DFT results

Within r2SCAN+rVV10//rev-vdW-DF2, the reaction Rh(acac)3* → Rh(CH3C(O)CHC(CH2)O)(acac)2* + H* on Rh(111) precovered with 3.8 CO per nm² (1.57 nm² cell, acac: acetylacetonate) (remark: the same calculation in rev-vdW-DF2 missed its lab check on clean surfaces' barriers; the barrier may be too high, as the path starts above the reactants' lowest state; the slab's lower magnetic state isn't used) is found to have an activation barrier from the adsorbed reactant of 0.40 eV and an energy of the transition state less that on the clean surface, both relative to the gas of -0.53 eV. Within rev-vdW-DF2, *SiH<sub>3</sub> → *SiH<sub>2</sub> + *H on CoSi<sub>2</sub>(111) (Si-terminated) is found to have a Si-H distance in the transition state (breaking bond) of 2.16 Å, a magnitude of the transition state's imaginary frequency (rigid slab) of 227 cm-1, a net Bader charge on the adsorbate in the transition state of -0.31 e and a zero-point correction to the forward barrier of -0.05 eV. Within r2SCAN-D4//ωB97X-D3(BJ), the gas-phase dissociative ionization e⁻ + SiMe2Et → SiMeEt + CH3⁺ + 2 e⁻ (remark: not checked against measurements) is found to have a thermochemical threshold energy at 0 K of 12.94 eV. the reaction Al(Me-amd)(CH3)2* → Al(Me-amd)(CH3)* + CH3* on Ru(10-11) (Me-amd: N,N'-dimethylacetamidinate) was studied in rev-vdW-DF2 (remark: the saddle is mainly another motion than the bond's breaking), where its Al-C distance in the transition state (breaking bond) equals 2.33 Å, its magnitude of the transition state's imaginary frequency (rigid slab) equals 99 cm-1, its net Bader charge on the adsorbate in the transition state equals -0.02 e and its zero-point correction to the forward barrier equals 0.00 eV. Within HSE06 on r2SCAN geometries, an In atom (bonded to 6 O at 2.10 to 2.27 Å) in a-In–Ga–Zn–O with cation ratio In:Ga:Zn = 3:2:1 (defect-free, quenched sample 1) (remark: such values missed their lab check, which had only other elements; a learned potential made the glass) is found to have a quadrupole coupling C_Q of ¹¹⁵In of 149 MHz. the Al–N bond-breaking reaction of the AlN model cluster Al(OH)<sub>2</sub>(H<sub>2</sub>O)-NHAl(OH)<sub>2</sub>(H<sub>2</sub>O) with AcOH in water (3 further explicit waters, etchant at 1 mol/L, a path on which the metal first binds the new group) was studied in r2SCAN-D4/SMD//B3LYP-D4 (remark: this method missed its lab check; the change with temperature is unreliable; the metal has fewer neighbors than in many solids, so may react far more easily than its film; the metal may hold too few waters; ωB97M-V's barriers on metals are below measured ones; forms with a further bridge, which can be much lower, were left out), where its log10 of the Eyring rate per bond in s⁻¹ (80 °C, 1 mol/L of etchant) equals 5.7. Au1 Ge1 La1 [#186] (r2SCAN structure) was studied in r2SCAN+SOC, where its ballistic conductance per area (across the (0001) plane) equals 0.0537 ×10¹⁵ S/m², its ballistic conductance per area (across the (10-10) plane) equals 0.109 ×10¹⁵ S/m², its ballistic conductance per area (across the (11-20) plane) equals 0.108 ×10¹⁵ S/m² and its ballistic conductance per area (across the (10-11) plane) equals 0.103 ×10¹⁵ S/m². Mn replacing Sn in alpha-tin monoxide [#129] was studied in r2SCAN+rVV10, where its unpaired electrons (charge 0) equals 5 and its local moment on the Mn atom (charge 0, in its PAW sphere) equals 4.44 μB. Within ωB97X-D3(BJ), the gas-phase reaction MoO2Br2 + SiH3NHSiH3 → MoO2(N(SiH3)2)Br + HBr (second reactant: a molecular model of an imide bridge; surface modeled: silicon nitride) is found to have a Mo-N distance (new bond in the first product) of 1.91 Å, a Mo-N Mayer bond order (new bond in the first product) of 0.97, a Hirshfeld charge on the Mo in the first product of 0.88 e, a H-Br distance (new bond in the second product) of 1.42 Å and a H-Br Mayer bond order (new bond in the second product) of 0.99. Within PBE0-D3(BJ)/SMD//B3LYP-D4, the conversion of HF and Si(OH)<sub>3</sub>(NHSiF<sub>3</sub>) to SiF<sub>3</sub>(NH<sub>2</sub>) and SiF(OH)<sub>3</sub> in an aqueous medium (undissociated molecules at 1 mol/L in pure water, no explicit solvent) (remark: checked against only a few measurements; the continuum hydrates HF too weakly) is found to have a Gibbs energy of reaction at 25 °C of -75.7 kJ/mol. Within transition-state theory on optB88-vdW//r2SCAN+rVV10 (no better than guessing on published processes), the initial uptake of RuO4 after the inhibitor HCOOH (100 Pa; a layer with a one-molecule gap in each cell wherever it stays) on clean (100) face of TiN versus amorphous Si<sub>3</sub>N<sub>4</sub> carrying 4.3 NH<sub>2</sub> and 4.3 NH groups per square nanometer (precursor at 10 Pa) (remark: r2SCAN+rVV10 missed its lab check on sticking probabilities; first steps on ideal surfaces, not a film's selectivity; one patch of a glass that a learned potential made; the slab has a lower form; this approach missed its lab check on selectivity; uptake on Si3N4 may be too low; uptake on TiN(100) may be too high) is found to have a log10 of the uptake rate on TiN(100) over that on Si3N4 (150 °C) of 4.2, a log10 of the uptake rate on TiN(100) over that on Si3N4 (250 °C) of 4.1 and a log10 of the uptake rate on TiN(100) over that on Si3N4 (350 °C) of 4.1. a single gas-phase pair of neutral Al and In atoms (lowest electronic state found, head-on collision, by centre-of-mass energy) was studied in scalar-relativistic PBE0 (remark: not checked against measurements), where its distance of closest approach (at 1 eV) equals 1.989 Å, its distance of closest approach (at 3 eV) equals 1.842 Å, its distance of closest approach (at 10 eV) equals 1.586 Å, its distance of closest approach (at 30 eV) equals 1.303 Å, its distance of closest approach (at 100 eV) equals 1.015 Å and its distance of closest approach (at 300 eV) equals 0.780 Å. the gas-phase dissociative electron attachment e⁻ + Si(NH2)(NMe2) → Si(NH2)⁻ + NMe2 was studied in ωB97M-V//ωB97X-D3(BJ) (remark: not checked against measurements; a ground state's spin is unsure), where its thermochemical threshold energy at 0 K equals 3.85 eV. Hf replacing Si neighboring F replacing O in quartz (silica) [#154] (charge -1, atom: F with 1 Hf at 1.97 Å and 1 O at 2.54 Å, part of the defect) was studied in r2SCAN ΔSCF (remark: such values missed their lab check, which had only other elements), where its core-level F 1s binding-energy shift (relative to F on O's site at charge +1) equals -7.45 eV, its initial-state part of the F 1s shift (relative to F on O's site at charge +1) equals -6.69 eV and its final-state (screening) part of the F 1s shift (relative to F on O's site at charge +1) equals -0.76 eV. the gas-phase DEA pathway of SnF(OH)<sub>3</sub> with SnF(OH)<sub>2</sub>⁻ as the ionic fragment and OH as the neutral fragment was studied in ωB97M-V//ωB97X-D3(BJ) (remark: not checked against measurements), where its thermochemical threshold energy at 0 K equals 0.34 eV. Within B3LYP-D4/C-PCM, the second intermediate in the aqueous cleavage of the Si-O bond of Si(OH)2F-OSi(OH)3 (a cluster model of SiO2) by water (helped by NH4⁺) (3 further explicit waters, etchant at 1 mol/L, associative path; at this point: adduct) is found to have a Si-O distance (bond to the leaving group) of 1.724 Å.